DFT results

Crystal; Symmetry; Method; Density [g/cm³]; Mean distance to the nearest neighbour [Å]; Lattice constant a [Å]; Mean distance from the C site to its 6 nearest neighbours [Å]
Al2Y6C; Fm-3m, cubic; r2SCAN; 4.356; 2.618; 9.705; 2.385